Calculated properties

amorphous InGaZnO4 (cooled at 270 K/ps), In atom (bonded to 5 O; 3.73 Å from the defect) at an O vacancy holding two H (charge +2; as one H on metal and a hydroxyl; the missing O was bonded to 2 In and 1 Ga; nearest metals Ga at 1.8 Å, In at 2.4 Å, Zn at 2.9 Å, In at 3.0 Å and In at 3.7 Å) by LAK on r2SCAN geometries (remark: such values missed their lab check, which had only other elements; a learned potential made the glass) => ¹¹⁵In C_Q 248 MHz
a-InGaZnO (In:Ga:Zn = 3:1:1), In atom (bonded to 5 O at 2.06 to 2.18 Å), defect-free, melt-quenched sample 1 by HSE06 on r2SCAN geometries (remark: such values missed their lab check, which had only other elements; a learned potential made the glass) => ¹¹⁵In C_Q -224 MHz
a-InGaZnO (In:Ga:Zn = 3:1:2), In atom (bonded to 6 O; 3.69 Å from the defect) at interstitial H (charge -1; as H on metal; nearest metals Zn at 1.8 Å, In at 1.9 Å, In at 2.8 Å, Zn at 3.1 Å and Ga at 3.3 Å) by r²SCAN (remark: such values missed their lab check, which had only other elements; a learned potential made the glass; usually not the lowest form at this charge) => ¹¹⁵In C_Q 96 MHz, asymmetry parameter η of the electric field gradient tensor 0.86
amorphous InGaO_x (In/Ga = 1/1), In atom (bonded to 6 O at 2.10 to 2.28 Å), defect-free, melt-quenched sample 1 by r2SCAN with semicore states (remark: such values missed their lab check, which had only other elements; a learned potential made the glass) => ¹¹⁵In C_Q 112 MHz
amorphous In-Ga-Zn oxide (In:Ga:Zn = 2:1:1), In atom (bonded to 5 O and 1 H; to 6 O without the defect; 2.05 Å from the defect) at an O vacancy holding one H (charge -1; as H on metal; the missing O was bonded to 4 In; nearest metals In at 1.9 Å, In at 2.4 Å, In at 2.7 Å, In at 2.9 Å and In at 3.5 Å) by LAK on r2SCAN geometries (remark: such values missed their lab check, which had only other elements; a learned potential made the glass; it may ionize in a larger cell; metals trap two of the electrons, and in HSE06 such forms are almost never as stable as charge +1) => ¹¹⁵In C_Q -258 MHz
amorphous In-Ga-Zn oxide (In:Ga:Zn = 4:2:3), In atom (bonded to 6 O at 2.10 to 2.39 Å), defect-free, quenched sample 1 by LAK on r2SCAN geometries (remark: such values missed their lab check, which had only other elements; a learned potential made the glass) => ¹¹⁵In C_Q -222 MHz
amorphous InGaO_x (In/Ga = 2/1), In atom (bonded to 6 O at 2.10 to 2.25 Å), defect-free, melt-quenched sample 2 by r2SCAN with semicore states (remark: such values missed their lab check, which had only other elements; a learned potential made the glass) => ¹¹⁵In C_Q 160 MHz
amorphous In-Ga-Zn oxide (In:Ga:Zn = 1:2:1), In atom (bonded to 5 O; to 6 O without the defect; 3.94 Å from the defect) at an O vacancy holding one H (charge -1; as H on metal; the missing O was bonded to 1 In, 2 Ga and 1 Zn; nearest metals Zn at 1.8 Å, In at 2.2 Å, Ga at 2.4 Å, Ga at 3.1 Å and Zn at 3.4 Å) by r²SCAN (remark: such values missed their lab check, which had only other elements; a learned potential made the glass; it may ionize in a larger cell; metals trap two of the electrons, and in HSE06 such forms are almost never as stable as charge +1; the sign means little, as η is near 1) => ¹¹⁵In C_Q -239 MHz, asymmetry parameter η of the electric field gradient tensor 0.99
amorphous InZnO_x (In/Zn = 1/5), In atom (bonded to 5 O at 2.07 to 2.15 Å), defect-free, melt-quenched sample 2 by r²SCAN (remark: such values missed their lab check, which had only other elements; a learned potential made the glass) => ¹¹⁵In C_Q 120 MHz, asymmetry parameter η of the electric field gradient tensor 0.58
amorphous InZnO_x (In/Zn = 1/2), In atom (bonded to 4 O; to 6 O without the defect; 2.49 Å from the defect) at an O vacancy (charge +2; the missing O was bonded to 4 In; nearest metals In at 2.4 Å, In at 2.4 Å, In at 2.5 Å, In at 2.7 Å and Zn at 3.0 Å) by HSE06 on r2SCAN geometries (remark: such values missed their lab check, which had only other elements; a learned potential made the glass; the structure isn't a minimum in HSE06) => ¹¹⁵In C_Q -198 MHz
amorphous In-Zn oxide (In:Zn = 1:3), In atom (bonded to 5 O at 2.12 to 2.29 Å), defect-free, quenched sample 2 by r2SCAN with semicore states (remark: such values missed their lab check, which had only other elements; a learned potential made the glass) => ¹¹⁵In C_Q 301 MHz
a-InGaZnO (In:Ga:Zn = 5:1:6), In atom (bonded to 6 O; 2.72 Å from the defect) at an O vacancy (charge 0; the missing O was bonded to 2 In and 2 Zn; nearest metals In at 1.4 Å, Zn at 2.2 Å, Zn at 2.6 Å, Zn at 2.6 Å and In at 2.7 Å) by r²SCAN (remark: such values missed their lab check, which had only other elements; a learned potential made the glass) => ¹¹⁵In C_Q 222 MHz, asymmetry parameter η of the electric field gradient tensor 0.83
amorphous In-Ga-Zn oxide (In:Ga:Zn = 4:1:1), In atom (bonded to 6 O at 2.13 to 2.26 Å), defect-free, quenched sample 1 by LAK on r2SCAN geometries (remark: such values missed their lab check, which had only other elements; a learned potential made the glass) => ¹¹⁵In C_Q -163 MHz
am-In₂O₃, In atom (bonded to 5 O; to 6 O without the defect; 3.44 Å from the defect) at interstitial H (charge +1; as a hydroxyl; nearest metals In at 2.4 Å, In at 2.4 Å, In at 2.8 Å, In at 2.9 Å and In at 3.3 Å) by LAK on r2SCAN geometries (remark: such values missed their lab check, which had only other elements; a learned potential made the glass) => ¹¹⁵In C_Q 358 MHz
amorphous InZnO_x (In/Zn = 1/1), In atom (bonded to 6 O; 3.95 Å from the defect) at an O vacancy holding two H (charge +2; as one H on metal and a hydroxyl; the missing O was bonded to 3 In and 1 Zn; nearest metals Zn at 1.9 Å, In at 2.2 Å, In at 2.2 Å, In at 2.7 Å and Zn at 3.3 Å) by LAK on r2SCAN geometries (remark: such values missed their lab check, which had only other elements; a learned potential made the glass; the structure isn't a minimum in HSE06) => ¹¹⁵In C_Q -169 MHz
amorphous InGaO_x (In/Ga = 3/1), In atom (bonded to 5 O and 1 H; to 6 O without the defect; 1.98 Å from the defect) at an O vacancy holding two H (charge 0; as two H on metals; the missing O was bonded to 1 In and 2 Ga; nearest metals Ga at 1.8 Å, In at 2.2 Å, Ga at 2.5 Å, Ga at 2.9 Å and Ga at 3.5 Å) by r²SCAN (remark: such values missed their lab check, which had only other elements; a learned potential made the glass) => ¹¹⁵In C_Q 114 MHz, asymmetry parameter η of the electric field gradient tensor 0.39